At the r²SCAN with HSE06 band edges level, the Y self-interstitial in hexagonal Y2O3 [P-3m1, no. 164] (in the growth that favours it most) shows a formation energy in the +3 charge state with the Fermi level at the valence band maximum of -7.58 eV, a formation energy in the +2 charge state with the Fermi level at the valence band maximum of -3.26 eV, a formation energy in the +1 charge state with the Fermi level at the valence band maximum of 1.21 eV, a formation energy in the 0 charge state with the Fermi level at the valence band maximum of 6.24 eV and a formation energy in the -1 charge state with the Fermi level at the valence band maximum of 11.82 eV.
At the r²SCAN+rVV10 with HSE06 band edges level, a Li-site vacancy in lithium niobium chloride LiNb6Cl19 [Pmma, no. 51] (in the growth that favours it most) shows a formation energy in the 0 charge state with the Fermi level at the valence band maximum of 1.05 eV and a formation energy in the -1 charge state with the Fermi level at the valence band maximum of 1.30 eV.
According to r²SCAN with HSE06 band edges, a W interstitial in 4H-SiC (in the growth that favours it most) has a formation energy in the +5 charge state with the Fermi level at the valence band maximum of 7.00 eV, a formation energy in the +4 charge state with the Fermi level at the valence band maximum of 6.13 eV, a formation energy in the +3 charge state with the Fermi level at the valence band maximum of 6.37 eV, a formation energy in the +2 charge state with the Fermi level at the valence band maximum of 7.08 eV, a formation energy in the +1 charge state with the Fermi level at the valence band maximum of 8.45 eV and a formation energy in the 0 charge state with the Fermi level at the valence band maximum of 10.49 eV.
According to r²SCAN with HSE06 band edges, Co on Cd's site in chalcopyrite CdSiAs2 [I-42d] (in the growth that favours it most) has a formation energy in the +1 charge state with the Fermi level at the valence band maximum of 1.59 eV, a formation energy in the 0 charge state with the Fermi level at the valence band maximum of 1.25 eV, a formation energy in the -1 charge state with the Fermi level at the valence band maximum of 2.22 eV and a formation energy in the -2 charge state with the Fermi level at the valence band maximum of 4.31 eV.
According to r²SCAN with HSE06 band edges, a F atom occupying a S lattice site in magnesium mercury zinc sulfide MgHgZn2S4 [I-42m, no. 121] (in the growth that favours it most) has a formation energy in the +1 charge state with the Fermi level at the valence band maximum of 0.31 eV and a formation energy in the -1 charge state with the Fermi level at the valence band maximum of 4.13 eV.
At the r²SCAN+rVV10 with HSE06 band edges level, the Bi self-interstitial in BiSb3Te6 [Cm, no. 8] (in the growth that favours it most) (remark: further charges may be stable) shows a formation energy in the +3 charge state with the Fermi level at the valence band maximum of 1.15 eV, a formation energy in the +1 charge state with the Fermi level at the valence band maximum of 2.03 eV and a formation energy in the -1 charge state with the Fermi level at the valence band maximum of 2.93 eV.
At the r²SCAN with HSE06 band edges level, a C atom occupying an As lattice site in WZ AlAs (in the growth that favours it most) shows a formation energy in the 0 charge state with the Fermi level at the valence band maximum of 2.00 eV and a formation energy in the -1 charge state with the Fermi level at the valence band maximum of 2.10 eV.
At the r²SCAN with HSE06 band edges level, a Cu atom occupying a Mg lattice site in antifluorite Mg2Si (in the growth that favours it most) shows a formation energy in the 0 charge state with the Fermi level at the valence band maximum of 1.45 eV and a formation energy in the -1 charge state with the Fermi level at the valence band maximum of 1.50 eV.
According to r²SCAN with HSE06 band edges, a F atom occupying a S lattice site in cadmium beryllium sulfide Cd4BeS5 [I-4, no. 82] (site 8g at 0.08 0.82 0.79, in the growth that favours it most) (remark: further charges may be stable) has a formation energy in the +1 charge state with the Fermi level at the valence band maximum of -0.09 eV and a formation energy in the -1 charge state with the Fermi level at the valence band maximum of 3.78 eV.
According to r²SCAN with HSE06 band edges, a K atom occupying a Ba lattice site in Ba2Sn intermetallic [Pnma, no. 62] (site 4c at 0.02 0.25 0.18, in the growth that favours it most) has a formation energy in the 0 charge state with the Fermi level at the valence band maximum of 0.45 eV and a formation energy in the -1 charge state with the Fermi level at the valence band maximum of 0.46 eV.
According to r²SCAN with HSE06 band edges, a P-on-Al antisite in ordered In0.5Al0.5P [P-4m2, no. 115] (in the growth that favours it most) has a formation energy in the +2 charge state with the Fermi level at the valence band maximum of -0.20 eV, a formation energy in the +1 charge state with the Fermi level at the valence band maximum of 0.80 eV, a formation energy in the 0 charge state with the Fermi level at the valence band maximum of 2.07 eV, a formation energy in the -1 charge state with the Fermi level at the valence band maximum of 3.89 eV and a formation energy in the -2 charge state with the Fermi level at the valence band maximum of 6.21 eV.
According to r²SCAN+rVV10 with HSE06 band edges, an O-site vacancy in C14H11LiO4 [P-1, no. 2] (site 2i at 0.34 0.66 1.0, in equilibrium with the phases into which the crystal would decompose) (remark: further charges may be stable) has a formation energy in the 0 charge state with the Fermi level at the valence band maximum of 0.66 eV.